First-principles data

Formula  Symmetry  Case  Theory  Density of states within about 0.2 eV of the Fermi energy [states/eV per atom]
Pd5Se4(001) slab  P2_1/c, No. 14  10.8 Å thick layer  r2SCAN meta-GGA  0.415
TiTaNbRh  P4mm  (110) surface, 9.0 Å film  r2SCAN meta-GGA  1.042
BaSr2In3  P4/mmm  (101) surface, 7.7 Å film  DFT-LDA  0.651
Ti2HfN(100) slab  Cmmm, No. 65  11.4 Å thick layer  WC  0.777